Relaxed structures from a DFT study of these cases:
- an O vacancy with added 2 H near the interface of HfO2 on Ge(001)
- an O vacancy near the interface of HfO2 on Ge(001)

They can include metastable forms and reference structures, such as a clean host or a free molecule. Learned potentials proposed many of the starting structures, and made any amorphous part.

A periodic cell (Ge88H6Hf37O85, charge +2), relaxed in r2SCAN:
216
Lattice="11.3521 0 0 0 11.3521 0 -0.0988 -0.4446 27.7928" pbc="T T T"
Ge 0.281 2.447 0.471
Ge 8.123 5.511 0.541
Ge 5.845 7.939 0.528
Ge 11.079 8.743 0.465
Ge 2.605 0.095 0.585
Ge 5.09 3.215 0.635
Ge 3.275 4.97 0.631
Ge 8.772 11.251 0.696
Ge 9.794 7.01 1.685
Ge 7.055 9.773 1.722
Ge 4.17 1.376 1.922
Ge 1.419 4.086 1.918
Ge 4.16 6.872 1.922
Ge 6.897 4.072 2.032
Ge 1.281 9.904 1.955
Ge 10.052 1.379 2.073
Ge 11.26 5.592 3.149
Ge 2.751 8.406 3.245
Ge 8.455 8.4 3.245
Ge 5.629 11.214 3.182
Ge 2.738 2.671 3.424
Ge 8.461 2.734 3.352
Ge 5.598 5.582 3.445
Ge 11.332 11.246 3.508
Ge 1.33 6.963 4.642
Ge 7.038 1.242 4.681
Ge 9.889 4.213 4.698
Ge 7.053 7.033 4.747
Ge 4.213 9.825 4.662
Ge 4.167 4.122 4.784
Ge 9.834 9.788 4.753
Ge 1.385 1.311 4.886
Ge 5.633 2.688 6.11
Ge 2.737 5.57 6.118
Ge 8.481 5.618 6.138
Ge 5.619 8.435 6.135
Ge 11.295 8.366 6.101
Ge 8.427 11.222 6.147
Ge 11.287 2.784 6.173
Ge 2.838 11.218 6.175
Ge 9.863 1.311 7.533
Ge 7.05 4.147 7.492
Ge 4.173 6.991 7.513
Ge 1.367 9.782 7.513
Ge 4.246 1.3 7.58
Ge 1.365 4.19 7.601
Ge 9.904 7.003 7.584
Ge 7.035 9.825 7.589
Ge 8.474 2.771 8.921
Ge 5.612 5.566 8.896
Ge 2.761 8.386 8.949
Ge 11.298 11.205 8.911
Ge 5.626 -0.121 9.005
Ge 2.816 2.742 8.966
Ge 11.304 5.6 9.023
Ge 8.515 8.451 8.993
Ge 1.34 1.299 10.292
Ge 7.101 1.317 10.314
Ge 7.045 6.992 10.285
Ge 4.217 4.195 10.389
Ge 9.886 4.156 10.386
Ge 4.158 9.789 10.371
Ge 1.333 7.069 10.452
Ge 9.912 9.884 10.472
Ge 2.687 -0.142 11.742
Ge 11.232 2.586 11.741
Ge 5.736 2.757 11.7
Ge 8.459 5.633 11.733
Ge 5.658 8.395 11.71
Ge 8.599 0.109 11.83
Ge 2.784 5.642 11.808
Ge 11.305 8.466 11.996
Ge 4.261 1.227 12.968
Ge 1.183 4.192 13.039
Ge 7.117 9.913 12.986
Ge 7.292 4.005 13.133
Ge 4.362 6.926 13.201
Ge 9.855 6.954 13.307
Ge 10.235 1.08 13.458
Ge 1.474 9.876 13.454
Ge 3.013 2.961 14.045
Ge 5.577 -0.216 14.378
Ge 5.671 5.238 14.383
Ge 9.165 3.089 14.505
Ge 10.752 5.023 14.477
Ge 8.165 8.317 14.463
Ge 3.269 8.638 14.561
O 4.236 4.016 14.695
O 6.763 7.204 14.699
O 4.431 9.974 15.209
H 6.263 0.581 15.505
H 3.269 5.268 15.532
H 1.215 1.243 15.596
Ge 0.931 11.052 15.643
H 0.002 5.302 15.844
O 8.684 3.001 16.235
O 5.958 5.205 16.163
O 2.724 8.305 16.196
O 8.123 8.785 16.211
O 3.086 5.494 16.454
O 8.562 5.908 16.68
O 10.871 10.705 16.653
Hf 6.724 7.117 16.767
O 0.119 7.832 17.062
O 2.054 10.661 17.144
O 5.04 7.953 17.28
O 4.348 0.612 17.423
Hf 7.593 4.154 17.437
Hf 4.251 9.738 17.422
O 5.806 2.967 17.455
Hf 1.878 6.912 17.496
O 8.273 0.493 17.633
O 6.219 10.319 17.735
Hf 4.312 4.385 17.799
O 2.601 3.082 17.872
Hf 6.317 1.071 18.006
O 0.394 5.548 17.954
Hf 8.276 9.814 18.076
Hf 2.541 1.084 18.221
Hf 9.927 6.64 18.157
Hf 0.235 9.607 18.235
O 5.875 5.57 18.502
O 7.637 7.747 18.504
O 0.562 1.504 18.699
Hf 9.786 1.559 18.701
O 9.889 8.61 18.75
O 10.476 3.567 18.95
O 2.909 5.57 18.862
O 8.049 2.712 18.974
O 8.361 5.261 18.959
O 1.873 8.288 18.953
Hf 1.077 3.986 19.102
O 9.991 10.906 19.281
O 4.057 9.892 19.473
O 1.2 10.549 19.79
O 5.785 0.908 19.89
O 4.344 3.728 19.925
Hf 6.851 6.525 19.944
O 7.603 10.195 19.992
O 3.01 1.11 20.101
O 10.231 6.249 20.13
Hf 9.149 4.125 20.48
O 5.95 8.199 20.55
Hf 5.702 10.266 20.725
O 10.062 1.706 20.777
O 1.3 2.874 20.827
O 1.295 5.335 20.848
Hf 2.503 9.181 20.755
Hf 3.397 5.446 20.865
Hf 0.876 0.89 20.961
Hf 4.581 2.091 21.095
Hf 9.225 10.339 21.183
O 7.919 5.558 21.346
O 3.354 7.369 21.324
O 5.39 5.803 21.503
Hf 10.944 6.67 21.935
O 0.836 8.352 21.935
O 9.382 8.502 21.914
O 8.067 3.142 22.032
O 10.485 4.33 21.981
O 4.152 9.599 22.05
O 1.977 10.878 22.131
O 10.877 -0.319 22.175
O 5.395 0.381 22.331
O 8.259 0.259 22.432
Hf 5.137 7.766 22.423
O 3.247 1.807 22.585
Hf 1.028 3.955 22.561
O 3.073 4.439 22.576
O 5.373 3.191 22.69
Hf 6.789 4.61 22.75
O 6.735 9.322 22.706
Hf 9.525 1.926 22.819
O 0.31 1.996 23.169
Hf 3.591 -0.08 23.428
O 0.826 5.853 23.448
O 6.742 6.789 23.395
Hf 0.616 9.771 23.407
O 9.565 6.448 23.454
Hf 8.345 8.158 23.719
Hf 6.732 -0.197 23.91
Hf 3.784 3.273 24.082
O 4.56 7.505 24.337
O 2.457 9.718 24.256
O 9.487 3.378 24.437
O 10.343 8.993 24.409
O 9.502 0.913 24.644
O 1.718 3.65 24.6
O 7.289 4.687 24.68
O 4.978 10.486 24.709
O 6.941 1.575 24.902
O 8.008 9.888 24.911
O 2.96 1.375 24.972
O 4.737 4.782 24.968
O 0.364 -0.236 25.051
Hf 9.267 5.377 25.132
Hf 0.977 1.694 25.167
Hf 6.016 6.317 25.34
Hf 1.424 5.704 25.43
O 8.099 7.041 25.523
Hf 3.605 8.808 25.646
Hf 9.8 10.528 25.617
Hf 8.511 2.27 25.844
O 2.167 7.469 25.844
O 10.973 5.671 26.11
O 10.932 2.314 26.611
O 5.21 7.836 26.68
O 8.58 4.106 26.939
O 2.494 4.761 26.855
H 0.294 7.932 26.945
O 8.586 0.468 27.009
H 5.464 2.378 27.017
O 3.276 10.003 27.201
O 1.443 0.887 27.535
O 6.649 6.037 27.596
O 9.883 9.682 27.594

A periodic cell (Ge88H6Hf37O85), relaxed in r2SCAN:
216
Lattice="11.3521 0 0 0 11.3521 0 -0.0988 -0.4446 27.7928" pbc="T T T"
Ge 0.352 2.408 0.513
Ge 8.179 5.486 0.542
Ge 5.891 7.904 0.518
Ge 11.131 8.709 0.488
Ge 2.656 0.026 0.641
Ge 5.123 3.186 0.634
Ge 3.305 4.956 0.589
Ge 8.824 11.233 0.687
Ge 9.837 6.981 1.707
Ge 7.097 9.75 1.72
Ge 4.215 1.347 1.944
Ge 1.474 4.072 1.929
Ge 4.198 6.841 1.92
Ge 6.94 4.044 2.03
Ge 1.318 9.853 2.002
Ge 10.089 1.349 2.093
Ge 11.3 5.561 3.173
Ge 5.674 11.185 3.204
Ge 2.788 8.358 3.279
Ge 8.489 8.376 3.259
Ge 2.784 2.651 3.442
Ge 8.489 2.698 3.371
Ge 5.634 5.549 3.449
Ge 0.011 11.212 3.533
Ge 7.07 1.212 4.715
Ge 9.918 4.181 4.719
Ge 1.362 6.926 4.683
Ge 4.243 9.798 4.685
Ge 4.21 4.097 4.81
Ge 7.08 7.007 4.763
Ge 9.864 9.755 4.783
Ge 1.418 1.284 4.901
Ge 11.317 8.331 6.145
Ge 5.665 2.659 6.151
Ge 11.311 2.744 6.196
Ge 2.773 5.536 6.154
Ge 8.5 5.584 6.162
Ge 5.643 8.407 6.16
Ge 2.86 11.189 6.207
Ge 8.46 11.192 6.18
Ge 7.076 4.122 7.544
Ge 4.263 1.28 7.62
Ge 9.874 1.293 7.575
Ge 1.395 4.141 7.62
Ge 4.197 6.97 7.551
Ge 9.915 6.959 7.625
Ge 1.387 9.756 7.557
Ge 7.053 9.804 7.618
Ge 5.619 5.531 8.944
Ge 11.314 11.196 8.944
Ge 5.653 -0.135 9.041
Ge 2.837 2.72 9.024
Ge 8.493 2.745 8.993
Ge -0.026 5.533 9.038
Ge 2.78 8.355 8.997
Ge 8.501 8.408 9.029
Ge 1.373 1.254 10.345
Ge 7.069 1.34 10.398
Ge 7.04 6.947 10.353
Ge 4.189 9.782 10.399
Ge 9.945 4.099 10.464
Ge 4.24 4.177 10.469
Ge 1.365 6.964 10.457
Ge 9.93 9.833 10.471
Ge 2.758 -0.141 11.778
Ge 8.523 -0.002 11.819
Ge 0.033 2.623 11.85
Ge 8.499 5.596 11.776
Ge 5.602 8.337 11.769
Ge 5.656 2.707 11.854
Ge 2.724 5.528 11.898
Ge -0.015 8.381 11.916
Ge 7.021 9.898 13.038
Ge 4.045 1.388 13.171
Ge 7.247 4.051 13.21
Ge 1.432 3.999 13.335
Ge 9.905 6.946 13.322
Ge 4.147 6.982 13.27
Ge 1.381 9.844 13.318
Ge 9.963 1.26 13.384
Ge 5.885 5.685 14.314
Ge 5.464 -0.15 14.355
Ge 10.91 5.051 14.477
Ge 8.241 8.399 14.501
Ge 9.186 3.263 14.61
O 6.82 7.256 14.693
Ge 3.126 8.758 14.662
Ge 0.08 -0.08 14.846
Ge 2.699 2.527 14.942
O 4.324 10.06 15.213
H 1.112 1.001 15.268
O 4.186 3.621 15.396
H 6.279 0.494 15.495
H 4.917 3.033 15.66
H 11.252 5.352 15.926
O 5.918 5.375 16.075
O 8.058 8.856 16.239
O 2.979 5.826 16.274
O 2.582 8.56 16.314
O 10.747 10.638 16.337
O 8.923 3.029 16.406
O 8.514 5.975 16.696
Hf 6.669 7.239 16.846
O -0.045 7.938 17.109
O 5.035 8.183 17.178
O 8.045 0.559 17.296
O 4.336 0.706 17.334
O 5.817 3.102 17.328
Hf 7.55 4.266 17.433
Hf 4.143 4.714 17.412
Hf 1.818 6.962 17.475
Hf 4.067 9.914 17.504
O 2.047 10.758 17.537
O 2.573 3.399 17.85
Hf 6.257 1.226 17.996
Hf 2.434 1.325 17.954
O 0.446 1.824 18.02
O 0.306 5.63 17.972
Hf 9.705 1.739 18.132
Hf 0.239 9.794 18.057
Hf 8.216 9.979 18.101
Hf 9.841 6.864 18.207
O 6.135 10.396 18.174
O 5.878 5.71 18.378
O 7.72 7.772 18.533
O 9.882 -0.179 18.765
O 3.027 5.858 18.791
O 7.963 2.664 18.875
O 1.773 8.432 18.94
O 10.347 3.544 19.015
Hf 0.935 4.013 19.024
O 8.291 5.241 18.999
O 9.889 8.851 18.951
O 3.975 9.926 19.526
O 5.716 1.024 19.883
O 2.786 1.127 19.888
O 4.266 3.769 19.952
Hf 6.827 6.503 19.951
O 10.154 6.374 20.104
O 7.8 10.328 20.094
O 0.572 10.509 20.067
Hf 9.055 4.062 20.509
O 6.013 8.232 20.511
Hf 5.769 10.3 20.564
O 1.173 2.89 20.729
O 1.289 5.356 20.749
Hf 2.442 9.152 20.747
O 10.197 1.384 20.845
Hf 3.379 5.472 20.768
Hf 9.695 10.389 20.872
Hf 4.415 2.11 20.975
Hf 0.956 0.914 21.183
O 3.351 7.41 21.304
O 7.846 5.475 21.364
O 5.365 5.823 21.456
O 10.454 4.416 21.882
Hf 10.889 6.732 21.89
O 9.502 8.573 21.897
O 8.072 3.047 22.048
O 0.877 8.3 21.988
O 4.223 9.614 21.998
O 2.027 10.764 22.128
O 5.423 0.382 22.284
O 8.377 0.109 22.436
Hf 5.154 7.801 22.389
O 3.088 1.733 22.455
Hf 0.972 3.998 22.481
O 3.012 4.427 22.498
O 10.911 10.981 22.474
O 5.291 3.113 22.619
Hf 9.499 1.717 22.774
Hf 6.717 4.532 22.761
O 6.745 9.254 22.759
O 0.35 1.987 23.076
O 6.754 6.751 23.349
Hf 3.655 -0.119 23.374
O 0.787 5.862 23.419
O 9.534 6.459 23.396
Hf 0.672 9.661 23.495
Hf 8.387 8.214 23.638
Hf 6.79 -0.224 23.79
Hf 3.708 3.267 23.987
O 2.563 9.694 24.25
O 4.604 7.519 24.321
O 9.625 3.41 24.437
O 10.407 8.892 24.5
O 1.661 3.662 24.552
O 9.841 0.962 24.73
O 7.252 1.544 24.737
O 7.339 4.652 24.655
O 5.03 10.525 24.712
O 4.79 4.75 24.791
O 2.901 1.39 24.877
O 8.106 9.929 24.869
Hf 0.879 1.655 25.07
Hf 9.292 5.398 25.069
O 0.503 -0.353 25.176
Hf 6.068 6.317 25.268
Hf 1.417 5.702 25.378
O 8.088 7.046 25.482
Hf 3.662 8.801 25.643
Hf 9.882 10.483 25.63
Hf 8.701 2.29 25.823
O 2.194 7.467 25.788
O 10.983 5.706 26.095
O 11.015 2.321 26.668
O 5.253 7.786 26.673
O 2.557 4.778 26.806
O 8.638 4.109 26.936
O 8.666 0.444 27.007
H 5.507 2.336 27.023
H 0.382 7.894 26.987
O 3.336 9.94 27.258
O 1.482 0.813 27.643
O 6.707 6.01 27.615
O 9.934 9.638 27.618

A periodic cell (Ge88H6Hf37O85), relaxed in r2SCAN:
216
Lattice="11.3521 0 0 0 11.3521 0 -0.0988 -0.4446 27.7928" pbc="T T T"
Ge 0.338 2.4 0.521
Ge 5.871 7.892 0.528
Ge 11.114 8.692 0.498
Ge 5.084 3.169 0.629
Ge 3.269 4.947 0.591
Ge 8.156 5.478 0.551
Ge 2.635 0.008 0.655
Ge 8.813 11.222 0.692
Ge 9.812 6.968 1.717
Ge 7.076 9.74 1.721
Ge 1.449 4.057 1.943
Ge 4.174 6.823 1.923
Ge 4.186 1.332 1.955
Ge 6.907 4.021 2.023
Ge 1.299 9.834 2.013
Ge 10.07 1.341 2.1
Ge 11.269 5.542 3.181
Ge 5.647 11.166 3.208
Ge 2.762 8.333 3.287
Ge 8.459 8.362 3.263
Ge 8.456 2.678 3.371
Ge 2.748 2.627 3.455
Ge 5.601 5.521 3.45
Ge 11.337 11.194 3.536
Ge 7.039 1.192 4.717
Ge 9.88 4.16 4.723
Ge 1.331 6.903 4.688
Ge 4.217 9.774 4.69
Ge 4.169 4.073 4.815
Ge 7.048 6.982 4.759
Ge 9.838 9.739 4.783
Ge 1.384 1.259 4.917
Ge 5.622 2.632 6.147
Ge 11.285 8.31 6.141
Ge 11.267 2.721 6.204
Ge 2.729 5.505 6.163
Ge 8.465 5.565 6.166
Ge 5.608 8.371 6.162
Ge 2.829 11.157 6.216
Ge 8.426 11.167 6.178
Ge 7.017 4.108 7.53
Ge 4.232 1.247 7.626
Ge 9.826 1.27 7.581
Ge 1.345 4.116 7.636
Ge 4.156 6.935 7.554
Ge 9.888 6.942 7.623
Ge 1.357 9.716 7.564
Ge 7.031 9.763 7.607
Ge 11.278 11.164 8.934
Ge 2.801 2.694 9.022
Ge 8.41 2.725 8.973
Ge 5.575 5.508 8.958
Ge 2.734 8.295 9.012
Ge 8.475 8.379 9.034
Ge 5.62 11.153 9.026
Ge 11.273 5.517 9.056
Ge 1.339 1.22 10.328
Ge 7.011 1.29 10.376
Ge 9.812 4.115 10.436
Ge 7.002 6.93 10.359
Ge 4.171 9.707 10.39
Ge 4.187 4.151 10.482
Ge 1.333 6.909 10.505
Ge 9.912 9.803 10.473
Ge 11.263 2.621 11.721
Ge 2.745 11.145 11.732
Ge 8.514 -0.003 11.792
Ge 5.604 2.659 11.835
Ge 8.387 5.583 11.841
Ge 5.606 8.31 11.807
Ge -0.042 8.355 11.944
Ge 2.752 5.535 11.977
Ge 7.012 9.933 13.02
Ge 4.01 1.299 13.168
Ge 1.252 3.973 13.232
Ge 7.126 3.997 13.246
Ge 9.98 1.26 13.334
Ge 9.823 6.966 13.337
Ge 1.428 9.798 13.32
Ge 4.314 6.898 13.392
Ge 5.465 -0.154 14.388
Ge 2.108 2.042 14.527
Ge 5.348 4.976 14.533
Ge 10.798 5.042 14.466
Ge 8.193 8.451 14.5
Ge 9.116 3.224 14.556
Ge 0.356 0.167 14.723
O 6.769 7.415 14.713
Ge 3.192 8.707 14.683
O 4.175 3.906 15.289
O 4.355 10.04 15.251
H 6.274 0.528 15.499
H 2.773 5.224 15.496
H 11.231 5.285 15.905
H 2.507 2.358 15.964
O 6.036 5.367 16.149
O 2.908 5.806 16.255
O 2.632 8.529 16.34
O 8.2 8.925 16.258
O 11.046 11.03 16.296
O 8.924 3.03 16.369
O 8.567 6.007 16.693
Hf 6.731 7.258 16.743
O -0.014 8.051 17.12
O 5.088 8.158 17.229
O 8.05 0.563 17.263
O 4.386 0.709 17.366
O 5.84 3.125 17.427
Hf 7.596 4.313 17.442
Hf 4.283 4.583 17.458
Hf 4.146 9.897 17.535
Hf 1.802 7.053 17.557
O 2.136 10.755 17.59
O 2.644 3.399 17.872
O 0.342 5.672 17.949
Hf 6.296 1.245 18.013
Hf 2.517 1.317 18.035
Hf 9.756 1.765 18.008
O 0.532 1.859 18.031
Hf 0.264 9.928 18.036
Hf 8.227 9.994 18.106
Hf 9.862 6.943 18.205
O 6.164 10.4 18.208
O 5.949 5.652 18.438
O 7.776 7.795 18.506
O 9.922 -0.131 18.69
O 3.161 5.918 18.708
O 8.031 2.658 18.857
O 10.376 3.538 18.964
Hf 0.955 4.006 18.988
O 8.402 5.265 18.996
O 1.766 8.469 18.992
O 9.925 8.934 18.973
O 4.015 9.923 19.557
O 5.762 1.039 19.908
O 4.32 3.764 19.908
Hf 6.899 6.532 19.931
O 2.848 1.125 19.956
O 10.248 6.513 20.078
O 7.841 10.372 20.109
O 0.58 10.573 20.059
Hf 9.076 3.999 20.48
O 6.068 8.253 20.522
Hf 5.806 10.316 20.591
O 1.179 2.886 20.7
O 1.379 5.326 20.656
Hf 3.44 5.489 20.702
Hf 2.477 9.17 20.785
O 10.203 1.397 20.87
Hf 9.732 10.396 20.857
Hf 4.469 2.131 21.006
Hf 0.961 0.935 21.205
O 7.909 5.466 21.332
O 3.38 7.416 21.299
O 5.415 5.835 21.438
O 10.492 4.47 21.806
Hf 10.864 6.783 21.904
O 9.51 8.593 21.918
O 8.093 3.046 22.047
O 0.891 8.33 21.997
O 4.247 9.624 22.025
O 2.045 10.786 22.143
O 5.44 0.402 22.307
Hf 1.008 4.035 22.431
Hf 5.183 7.801 22.381
O 10.925 -0.359 22.48
O 8.382 0.112 22.469
O 3.127 1.759 22.477
O 3.052 4.442 22.453
O 5.326 3.155 22.635
Hf 6.762 4.563 22.737
Hf 9.505 1.711 22.787
O 6.759 9.267 22.782
O 0.361 2.021 23.072
O 6.772 6.754 23.344
Hf 3.67 -0.096 23.393
O 0.808 5.888 23.373
O 9.524 6.465 23.41
Hf 0.687 9.68 23.511
Hf 8.39 8.23 23.664
Hf 6.803 -0.212 23.818
Hf 3.713 3.3 23.985
O 4.628 7.544 24.316
O 2.574 9.719 24.263
O 9.615 3.424 24.438
O 1.676 3.697 24.517
O 10.421 8.905 24.513
O 9.855 0.974 24.743
O 7.319 4.665 24.653
O 5.036 10.543 24.735
O 7.255 1.552 24.767
O 4.746 4.778 24.847
O 2.899 1.42 24.891
O 8.118 9.94 24.897
Hf 0.883 1.685 25.064
Hf 9.276 5.406 25.084
O 0.515 -0.326 25.178
Hf 6.057 6.323 25.272
Hf 1.421 5.718 25.353
O 8.079 7.059 25.496
Hf 3.673 8.812 25.646
Hf 9.899 10.495 25.646
Hf 8.712 2.297 25.836
O 2.202 7.477 25.763
O 10.984 5.725 26.063
O 11.023 2.339 26.672
O 5.241 7.782 26.683
O 2.491 4.784 26.824
O 8.634 4.118 26.939
O 8.681 0.448 27.018
H 5.462 2.304 27.021
H 0.364 7.873 26.998
O 3.325 9.932 27.269
O 6.69 6.003 27.619
O 9.929 9.631 27.626
O 1.456 0.791 27.663

A periodic cell (Ge88H6Hf37O85, charge -1, net moment 1 μB), relaxed in r2SCAN:
216
Lattice="11.3521 0 0 0 11.3521 0 -0.0988 -0.4446 27.7928" pbc="T T T"
Ge 0.343 2.441 0.448
Ge 8.128 5.503 0.528
Ge 5.867 7.925 0.512
Ge 11.068 8.768 0.457
Ge 2.64 0.075 0.598
Ge 5.1 3.216 0.639
Ge 3.3 4.973 0.626
Ge 8.783 11.305 0.688
Ge 9.793 7.015 1.677
Ge 7.072 9.78 1.709
Ge 4.188 1.373 1.941
Ge 1.45 4.079 1.921
Ge 4.181 6.868 1.932
Ge 6.907 4.066 2.04
Ge 1.291 9.894 1.96
Ge 10.094 1.407 2.078
Ge 11.258 5.571 3.142
Ge 8.448 8.388 3.244
Ge 5.636 11.196 3.193
Ge 2.738 8.38 3.259
Ge 2.74 2.652 3.438
Ge 8.465 2.714 3.365
Ge 5.595 5.56 3.461
Ge 11.327 11.225 3.508
Ge 7.04 1.221 4.709
Ge 9.893 4.196 4.713
Ge 1.32 6.934 4.668
Ge 4.207 9.807 4.673
Ge 4.162 4.097 4.815
Ge 7.051 7.012 4.762
Ge 9.829 9.76 4.77
Ge 1.382 1.282 4.896
Ge 5.622 2.645 6.148
Ge 11.272 8.32 6.134
Ge 5.591 8.394 6.146
Ge 11.267 2.738 6.185
Ge 2.712 5.534 6.153
Ge 8.461 5.578 6.159
Ge 2.819 11.177 6.199
Ge 8.413 11.187 6.172
Ge 7.032 4.113 7.535
Ge 4.151 6.955 7.547
Ge 1.349 9.739 7.546
Ge 4.222 1.257 7.626
Ge 9.843 1.279 7.564
Ge 1.335 4.133 7.634
Ge 9.878 6.945 7.63
Ge 7.008 9.78 7.607
Ge 5.561 5.502 8.94
Ge 11.269 11.164 8.936
Ge 2.782 2.697 9.018
Ge 8.455 2.728 8.97
Ge 2.726 8.33 8.993
Ge 8.457 8.386 9.022
Ge 5.592 11.157 9.046
Ge 11.255 5.508 9.075
Ge 1.321 1.226 10.344
Ge 7.05 1.286 10.343
Ge 6.996 6.922 10.335
Ge 4.126 9.723 10.441
Ge 4.186 4.141 10.467
Ge 9.848 4.074 10.509
Ge 1.324 6.947 10.47
Ge 9.903 9.8 10.472
Ge 2.689 -0.168 11.799
Ge 8.502 -0.027 11.797
Ge 5.639 2.636 11.781
Ge 8.375 5.573 11.822
Ge 5.587 8.277 11.788
Ge -0.038 2.569 11.852
Ge 2.696 5.523 11.907
Ge 11.285 8.346 11.945
Ge 7.013 9.872 13.009
Ge 4.055 1.345 13.138
Ge 7.121 3.983 13.221
Ge 1.382 3.95 13.3
Ge 4.242 6.855 13.328
Ge 9.829 6.907 13.33
Ge 9.904 1.216 13.42
Ge 1.325 9.828 13.38
Ge 5.471 -0.187 14.34
Ge 10.825 4.979 14.441
Ge 5.354 4.976 14.529
Ge 8.148 8.337 14.469
Ge 9.061 3.22 14.59
Ge 3.155 8.698 14.582
O 6.709 7.306 14.709
Ge 2.802 2.552 14.897
Ge 0.006 -0.086 14.962
O 4.376 9.97 15.207
O 4.216 3.74 15.308
H 1.034 1.015 15.374
H 6.279 0.494 15.478
H 2.809 5.311 15.469
H 11.187 5.278 15.89
O 5.918 5.278 16.21
O 2.648 8.42 16.235
O 8.135 8.842 16.216
O 8.734 3.036 16.35
O 2.975 5.665 16.345
O 10.681 10.724 16.526
O 8.493 5.969 16.687
Hf 6.672 7.202 16.742
O 0.052 7.954 17.063
O 4.33 0.63 17.331
O 4.971 7.978 17.301
Hf 4.126 9.778 17.441
O 2.101 10.642 17.434
O 5.821 3.019 17.502
Hf 7.572 4.235 17.49
Hf 1.817 7.009 17.49
O 8.188 0.581 17.568
Hf 4.274 4.454 17.606
O 2.523 3.259 17.845
O 6.179 10.32 17.809
Hf 6.239 1.077 17.933
Hf 2.479 1.19 18.003
O 0.337 5.667 17.95
Hf 8.27 9.899 18.047
Hf 0.275 9.78 18.106
Hf 9.867 6.797 18.173
O 5.868 5.572 18.526
O 7.671 7.779 18.49
O 0.518 1.377 18.619
Hf 9.754 1.647 18.603
O 2.944 5.666 18.787
O 9.893 8.742 18.826
O 10.54 3.6 18.934
O 8.093 2.812 19.038
O 8.4 5.324 18.973
O 1.874 8.327 18.961
Hf 1.1 4.162 19.097
O 9.897 11.029 19.157
O 4.037 9.905 19.509
O 5.753 0.933 19.838
O 2.928 1.108 19.928
O 4.295 3.74 19.862
Hf 6.867 6.542 19.927
O 7.62 10.211 20.009
O 0.935 10.418 19.952
O 10.249 6.338 20.122
Hf 9.193 4.147 20.465
O 5.965 8.212 20.54
O 10.107 1.753 20.733
Hf 2.467 9.188 20.745
Hf 5.698 10.276 20.666
O 1.293 2.921 20.755
O 1.35 5.41 20.816
Hf 3.457 5.48 20.789
Hf 0.883 0.915 20.865
Hf 4.512 2.104 20.97
Hf 9.323 10.314 21.062
O 7.925 5.551 21.339
O 3.369 7.391 21.311
O 5.412 5.816 21.487
O 10.541 4.433 21.945
Hf 10.955 6.704 21.935
O 9.411 8.512 21.908
O 8.137 3.146 22.043
O 0.858 8.37 22.009
O 4.157 9.606 22.051
O 1.979 10.918 22.11
O 10.848 -0.224 22.21
O 5.409 0.38 22.281
O 8.285 0.203 22.358
Hf 5.15 7.779 22.409
O 3.233 1.809 22.502
Hf 1.066 3.985 22.512
O 3.106 4.451 22.499
O 5.391 3.178 22.576
Hf 6.808 4.59 22.728
O 6.734 9.286 22.734
Hf 9.559 1.853 22.76
O 0.325 2.055 23.165
Hf 3.615 -0.07 23.373
O 0.866 5.867 23.434
O 6.762 6.771 23.388
Hf 0.619 9.841 23.4
O 9.586 6.468 23.457
Hf 8.358 8.176 23.709
Hf 6.754 -0.203 23.84
Hf 3.827 3.272 23.988
O 4.578 7.512 24.328
O 2.457 9.782 24.27
O 9.521 3.374 24.421
O 10.353 9.033 24.406
O 9.433 0.912 24.614
O 1.785 3.686 24.558
O 7.325 4.651 24.671
O 4.996 10.492 24.675
O 6.882 1.593 24.836
O 3.012 1.409 24.915
O 4.786 4.772 24.877
O 8.006 9.895 24.911
O 0.347 -0.168 25.044
Hf 1.026 1.745 25.127
Hf 9.301 5.367 25.111
Hf 6.043 6.314 25.317
Hf 1.463 5.726 25.405
O 8.112 7.029 25.511
Hf 3.637 8.84 25.617
Hf 9.793 10.561 25.607
Hf 8.445 2.305 25.766
O 2.192 7.499 25.81
O 11.008 5.675 26.084
O 11.035 2.356 26.588
O 5.225 7.827 26.665
O 2.54 4.804 26.844
O 8.603 4.097 26.933
H 0.28 7.949 26.936
O 8.583 0.527 26.996
H 5.476 2.368 27.024
O 3.332 9.986 27.219
O 1.497 0.863 27.531
O 6.645 6.005 27.562
O 9.891 9.727 27.581
